r²SCAN+rVV10 predicts that Br₄Cs₂I₂Zr (space group I4/mmm) has an electrons per atom (filled shells, Cs 5p) of 6.0, a band centre from the valence band top (filled shells, Cs 5p) of -7.08 eV, an electrons per atom (filled shells, Zr 4d) of 2.5, an electrons per atom (filled shells, I 5p) of 5.4, a band centre from the valence band top (filled shells, I 5p) of -1.09 eV and an electrons per atom (filled shells, Br 4p) of 5.5. r²SCAN+rVV10 gives CaAgScTe₃ (calcium silver scandium telluride) (space group P2₁/m) an electrons per atom (filled shells, Ag 4d) of 9.9, a band centre from the valence band top (filled shells, Ag 4d) of -4.73 eV, an electrons per atom (filled shells, Sc 3d) of 1.7, a band centre from the valence band top (filled shells, Sc 3d) of -2.50 eV, an electrons per atom (filled shells, Te 5s) of 1.8 and a band centre from the valence band top (filled shells, Te 5s) of -11.15 eV. r²SCAN+rVV10 gives Na₄SrSb₂ (sodium strontium antimonide) (space group R-3m) an electrons per atom (filled shells, Sb 5s) of 1.7, a band centre from the valence band top (filled shells, Sb 5s) of -8.11 eV, an electrons per atom (filled shells, Sb 5p) of 4.8 and a band centre from the valence band top (filled shells, Sb 5p) of -1.21 eV. DFT (r2SCAN) gives Ti5Ir4In (space group P4/mmm) an electrons per atom (filled shells, In 5p) of 2.5 and a band centre from the Fermi level (filled shells, In 5p) of -3.23 eV. DFT (r2SCAN) predicts that TaNb3Ga2 (space group Cmmm) has an electrons per atom (filled shells, Ta 5d) of 4.0, a band centre from the Fermi level (filled shells, Ta 5d) of -2.00 eV, an electrons per atom (filled shells, Nb 4d) of 4.3, a band centre from the Fermi level (filled shells, Nb 4d) of -2.16 eV, an electrons per atom (filled shells, Ga 4s) of 1.0 and a band centre from the Fermi level (filled shells, Ga 4s) of -7.24 eV. r²SCAN+rVV10 predicts that Mo2Te3Se (space group Pm) has an electrons per atom (filled shells, Se 4p) of 4.2 and a band centre from the Fermi level (filled shells, Se 4p) of -3.89 eV. DFT (r2SCAN) predicts that NbNiP₂ (niobium nickel phosphide) (space group Pnma) has an electrons per atom (filled shells, Nb 4d) of 4.4, a band centre from the Fermi level (filled shells, Nb 4d) of -3.48 eV, an electrons per atom (filled shells, Ni 3d) of 8.8, a band centre from the Fermi level (filled shells, Ni 3d) of -2.84 eV, an electrons per atom (filled shells, P 3p) of 3.6 and a band centre from the Fermi level (filled shells, P 3p) of -4.62 eV. DFT (r2SCAN) gives YMoB4 (space group Pbam) an electrons per atom (filled shells, Y 4d) of 2.0, a band centre from the valence band top (filled shells, Y 4d) of -3.55 eV, an electrons per atom (filled shells, Mo 4d) of 5.0, a band centre from the valence band top (filled shells, Mo 4d) of -3.06 eV, an electrons per atom (filled shells, B 2p) of 2.5 and a band centre from the valence band top (filled shells, B 2p) of -4.18 eV. r²SCAN+rVV10 predicts that Fr₂O₂ (francium oxide) (space group Immm) has an electrons per atom (filled shells, O 2p) of 4.7 and a band centre from the valence band top (filled shells, O 2p) of -2.82 eV. r²SCAN+rVV10 predicts that GeLi₂Te₄Zr (space group P2/m) has an electrons per atom (filled shells, Zr 4d) of 2.8, a band centre from the Fermi level (filled shells, Zr 4d) of -2.97 eV, an electrons per atom (filled shells, Ge 4s) of 1.9, a band centre from the Fermi level (filled shells, Ge 4s) of -7.19 eV, an electrons per atom (filled shells, Ge 4p) of 2.1 and an electrons per atom (filled shells, Te 5s) of 1.8. DFT (r2SCAN) gives intermetallic YbPtSn (space group P-62m) an electrons per atom (filled shells, Yb 5d) of 1.9, a band centre from the Fermi level (filled shells, Yb 5d) of -3.66 eV, an electrons per atom (filled shells, Yb 4f) of 13.7, a band centre from the Fermi level (filled shells, Yb 4f) of -0.33 eV, an electrons per atom (filled shells, Pt 5d) of 9.0 and a band centre from the Fermi level (filled shells, Pt 5d) of -3.54 eV. r²SCAN+rVV10 predicts that K₂VSe₃ (potassium vanadium selenide) (space group P-1) has an electrons per atom (filled shells, K 3p) of 6.0, a band centre from the valence band top (filled shells, K 3p) of -13.87 eV, an electrons per atom (filled shells, V 3d) of 3.8, a band centre from the valence band top (filled shells, V 3d) of -2.20 eV, an electrons per atom (filled shells, Se 4p) of 4.8 and a band centre from the valence band top (filled shells, Se 4p) of -2.38 eV. r²SCAN+rVV10 gives BaLaAuSe₃ (barium lanthanum gold selenide) (space group P2₁/m) an electrons per atom (filled shells, Ba 5p) of 6.0, a band centre from the valence band top (filled shells, Ba 5p) of -13.04 eV, an electrons per atom (filled shells, La 5d) of 1.9, an electrons per atom (filled shells, La 4f) of 0.2, a band centre from the valence band top (filled shells, La 4f) of -1.62 eV and an electrons per atom (filled shells, Au 5d) of 9.7. DFT (r2SCAN) predicts that TlHP2O6 (space group P-1) has an electrons per atom (filled shells, P 3p) of 1.2, a band centre from the valence band top (filled shells, P 3p) of -6.22 eV, an electrons per atom (filled shells, O 2p) of 5.0 and a band centre from the valence band top (filled shells, O 2p) of -3.46 eV. DFT (r2SCAN) gives ZrCu2Zn (space group Fm-3m) an electrons per atom (filled shells, Zr 4d) of 3.7, a band centre from the Fermi level (filled shells, Zr 4d) of -2.25 eV, an electrons per atom (filled shells, Cu 3d) of 9.7, a band centre from the Fermi level (filled shells, Cu 3d) of -3.32 eV, an electrons per atom (filled shells, Zn 3d) of 9.9 and a band centre from the Fermi level (filled shells, Zn 3d) of -7.13 eV. r²SCAN+U predicts that BaCuF₄ (barium copper fluoride) (space group I4/mcm) has an electrons per atom (filled shells, Ba 5p) of 5.9, a band centre from the valence band top (filled shells, Ba 5p) of -9.06 eV, an electrons per atom (filled shells, Cu 3d) of 9.1, a band centre from the valence band top (filled shells, Cu 3d) of -2.43 eV, an electrons per atom (filled shells, F 2p) of 5.8 and a band centre from the valence band top (filled shells, F 2p) of -2.08 eV. DFT (r2SCAN) predicts that intermetallic Ca₂Mg₃Pt₂In (space group Cm) has an electrons per atom (filled shells, Pt 5d) of 9.4, a band centre from the Fermi level (filled shells, Pt 5d) of -3.21 eV, an electrons per atom (filled shells, In 5s) of 1.6, a band centre from the Fermi level (filled shells, In 5s) of -5.59 eV, an electrons per atom (filled shells, In 5p) of 2.9 and a band centre from the Fermi level (filled shells, In 5p) of -2.41 eV. DFT (r2SCAN) predicts that Mo₅Mn₅Si₆ (molybdenum manganese silicide) (space group Amm2) has an electrons per atom (filled shells, Mo 4d) of 5.5, a band centre from the Fermi level (filled shells, Mo 4d) of -2.64 eV, an electrons per atom (filled shells, Mn 3d) of 5.9, a band centre from the Fermi level (filled shells, Mn 3d) of -2.56 eV, an electrons per atom (filled shells, Si 3p) of 2.9 and a band centre from the Fermi level (filled shells, Si 3p) of -4.31 eV. DFT (r2SCAN) predicts that AgIn₃IrPtY₃ (space group P-6) has an electrons per atom (filled shells, Ag 4d) of 9.7, a band centre from the Fermi level (filled shells, Ag 4d) of -5.58 eV, an electrons per atom (filled shells, In 5s) of 1.2, a band centre from the Fermi level (filled shells, In 5s) of -5.94 eV, an electrons per atom (filled shells, In 5p) of 2.3 and a band centre from the Fermi level (filled shells, In 5p) of -2.56 eV. DFT (r2SCAN) gives Ta₂OsB₂ (tantalum osmium boride) (space group P4/mnc) an electrons per atom (filled shells, Ta 5d) of 3.9, a band centre from the Fermi level (filled shells, Ta 5d) of -4.02 eV, an electrons per atom (filled shells, Os 5d) of 6.8, a band centre from the Fermi level (filled shells, Os 5d) of -3.93 eV, an electrons per atom (filled shells, B 2p) of 2.6 and a band centre from the Fermi level (filled shells, B 2p) of -4.79 eV. r²SCAN+U gives SrCrVO₅ (strontium chromium vanadium oxide) (space group C2/c) an electrons per atom (filled shells, Cr 3d) of 4.0, a band centre from the valence band top (filled shells, Cr 3d) of -2.75 eV, an electrons per atom (filled shells, V 3d) of 2.9, a band centre from the valence band top (filled shells, V 3d) of -5.56 eV, an electrons per atom (filled shells, O 2p) of 4.9 and a band centre from the valence band top (filled shells, O 2p) of -4.23 eV. DFT (r2SCAN) gives HgPu₂O₂ (mercury plutonium oxide) (space group I4/mmm) an electrons per atom (filled shells, Hg 5d) of 9.9, a band centre from the Fermi level (filled shells, Hg 5d) of -7.73 eV, an electrons per atom (filled shells, Pu 6d) of 1.7, a band centre from the Fermi level (filled shells, Pu 6d) of -4.13 eV, an electrons per atom (filled shells, Pu 5f) of 5.3 and a band centre from the Fermi level (filled shells, Pu 5f) of -1.08 eV. r²SCAN+rVV10 gives Tl₂HgZn₂I₆ (thallium mercury zinc iodide) (space group P-1) an electrons per atom (filled shells, Tl 6s) of 2.0, a band centre from the valence band top (filled shells, Tl 6s) of -4.12 eV, an electrons per atom (filled shells, Tl 6p) of 1.0, an electrons per atom (filled shells, Hg 5d) of 10, a band centre from the valence band top (filled shells, Hg 5d) of -5.01 eV and an electrons per atom (filled shells, Zn 3d) of 10. DFT (r2SCAN) predicts that SrCuScTe2S (space group Cmcm) has an electrons per atom (filled shells, Te 5p) of 4.9, a band centre from the valence band top (filled shells, Te 5p) of -2.65 eV, an electrons per atom (filled shells, S 3p) of 5.1 and a band centre from the valence band top (filled shells, S 3p) of -3.87 eV.